Computed values

According to r2SCAN molecular dynamics, a recoiling O atom in InGaZnO4 (layered, Ga/Zn-ordered structure, axes b < a < c, bonded to 2 Ga and 2 Zn, 182-atom cell at 0 K, kicked about 3° off the line of one of its bonds, away from that neighbour, 62° from pointing at a bonded neighbour, 102° from the c axis, on a line that passes 1.0 Å from the O atom 4.2 Å ahead) (remark: this method missed its lab check in oxides; may be off, as a trajectory didn't conserve energy well; may depend on the k-points and the cell's size; from the kinematics of one head-on collision with a free atom) has a minimum incident H ion energy to transfer the threshold displacement energy (any surviving defect) of 67.3 eV, a minimum incident He ion energy to transfer the threshold displacement energy (any surviving defect) of 23.4 eV, a minimum incident B ion energy to transfer the threshold displacement energy (any surviving defect) of 15.6 eV, a minimum incident F ion energy to transfer the threshold displacement energy (any surviving defect) of 15.1 eV, a minimum incident Ar ion energy to transfer the threshold displacement energy (any surviving defect) of 18.4 eV and a minimum incident As ion energy to transfer the threshold displacement energy (any surviving defect) of 25.9 eV. According to HSE06, a Na–N defect pair (Na_i–N_O) in quartz (silica) (P3221, No. 154) (charge -1, spin 1/2, about C1 symmetry, nucleus: Na with 3 O at 2.25 to 2.27 Å and 1 N at 2.28 Å, part of the defect, 2.8 Å from the atom with the most spin) (remark: this charge is never the stable one; the isotropic part lacks core polarization) has a ²³Na A-tensor eigenvalue with the smallest absolute value of 95.3 MHz, an intermediate-magnitude principal value of the ²³Na hyperfine tensor of 95.4 MHz and a principal ²³Na hyperfine coupling constant (largest in magnitude) of 119 MHz. According to r2SCAN+rVV10, MoCl5 on the fluorinated β-Ga2O3(010) surface carrying 2.9 terminal and 8.7 bridging F atoms per nm² (associative (non-dissociative) adsorption at 0.73 nm⁻²) (remark: not checked against measurements; the surface is metastable, as it has a lower form; at best metastable, as a reacted form is lower in r2SCAN+rVV10) has an adsorption energy, defined as E(adsorbate/surface) − E(surface) − E(free adsorbate) of -1.90 eV. At the PBEsol at r2SCAN's lattice level, a Ga–C defect pair (Ga_Si–C_Si) in 4H-silicon carbide (P63mc, No. 186) (4H polytype, charge -1, Cs symmetry, local vibrational mode: the highest of 4, mostly of atoms other than the defect's C, in a phonon gap) (remark: its lab check passed, but had no case like this) shows an ω_harm of 695 cm-1. At the RPBE//rev-vdW-DF2 level, Ir(C2H4)2Cp adsorbed on Ir(111) precovered with 3.7 NH per nm² (slab area 1.61 × 10⁻¹⁴ cm² per cell) (remark: the same calculation in rev-vdW-DF2 missed its lab check on clean surfaces; the layer has a lower arrangement that the search missed; the search may have missed a lower arrangement of the layer) shows a formation energy (against Ir(C2H4)2Cp(g)) of 0.10 eV. According to PBEsol on r2SCAN+rVV10 geometries, a vacancy of O at the head-to-tail 90° domain wall on (011) in polar orthorhombic (Pca21) HfO2 (a twin that exchanges b and c, by the operation (a,c,b), charge 0, defect at (0.25, 0.75, 0.25) of the non-polar parent's cell, O site 3-fold in one domain and 4-fold in the other, one defect per 74 Å² of wall) (remark: not checked against measurements; the wall slides freely from some places) has an E_bind (defect–wall, positive when attractive) of 0.221 eV. According to PBEsol ΔSCF on r2SCAN geometries, an Y–Mg defect pair (Y_Al–Mg_Al) in α-alumina (R-3c, No. 167) (charge -1, atom: O with 2 Al at 1.79 to 1.87 Å, 1 Mg at 1.97 Å and 1 Y at 2.23 Å, 2.0 Å from the defect) (remark: such values missed their lab check) has a ΔBE(O 1s) vs. defect-free bulk of -1.25 eV. At the harmonic transition-state theory on RPBE//rev-vdW-DF2 level, the dissociation of adsorbed MoCl5 into adsorbed MoCl4 and Cl on NH-precovered Mo(321) (10.8 NH per nm²) (slab area 1.11 × 10⁻¹⁴ cm² per cell) (remark: the saddle has no imaginary mode on a rigid slab; the layer rearranges into a higher form than its reference, and a lower one may exist; may be too fast, as any rise to the separated fragments isn't counted) shows a log10 of the reactive sticking probability at 300 °C, assuming no blocking by the layer of -0.1. According to harmonic transition-state theory on rev-vdW-DF2, SiClCH3* → SiCH3* + Cl* on the Ni/Si-terminated NiSi(010) surface (lattice parameters b < a < c) (remark: this method missed its lab check on barriers; the surface itself rearranges; the barrier may be too low, as DFT didn't follow the whole path) has a base-10 logarithm of the forward reaction rate constant in s⁻¹ at 200 °C of 8.3, a base-10 logarithm of the forward reaction rate constant in s⁻¹ at 300 °C of 9.0, a base-10 logarithm of the forward reaction rate constant in s⁻¹ at 400 °C of 9.5 and a log10(k_rev/s⁻¹) at 300 °C, per site at unit coverages of 6.1. According to r2SCAN with a full core hole, an O atom (neighbours Ga at 1.92 Å (which has 4 O), Zn at 1.93 Å (4 O), Zn at 2.10 Å (4 O), Zn at 2.13 Å (4 O)) in amorphous gallium zinc oxide with an atomic Ga:Zn ratio of 1:5 (pristine, quenched model 5, 1 eV broadening, energies calibrated against the measured ZnO peak) (remark: such values missed their lab check; a learned potential made the glass) has a X-ray absorption onset E_onset at the O K edge (0.25 Mb criterion) of 532.22 eV, a center of gravity of the O K-edge absorption from 528 to 548 eV of 538.50 eV, an O K-edge XANES peak energy (peak 1 of 3) of 533.8 eV, an O K-edge absorption peak energy (2nd of 3 peaks) of 535.7 eV and an O K-edge XAS peak energy E_peak (3rd of 3) of 541.9 eV. According to r2SCAN+rVV10//rev-vdW-DF2, CH2OH* on hfac-precovered Rh(111) (1.3 hfac/nm²) (1.57 nm² cell, hfac: hexafluoroacetylacetonate) (remark: the same calculation in rev-vdW-DF2 missed its lab check on clean surfaces; the slab's lower magnetic state isn't used; the clean surface's cell may differ in width) has a change in E_ads with respect to the pristine surface (positive = less strongly bound) of -0.35 eV. At the DD-PBE0 on HSE06 geometries level, a C–Bi defect pair (C_Si–Bi_Si) in diamond cubic silicon (Fd-3m, No. 227) (charge 0, spin 1/2, about C3v symmetry, nucleus: Si with 3 Si at 2.33 to 2.34 Å and 1 Bi at 2.65 Å, 4.42 Å from the atom with the most spin, mean of 3 alike) (remark: the isotropic part lacks core polarization) shows a ²⁹Si isotropic hyperfine coupling constant of -18.1 MHz and an anisotropic ²⁹Si hyperfine constant b (A∥ = a + 2b) of -8.26 MHz.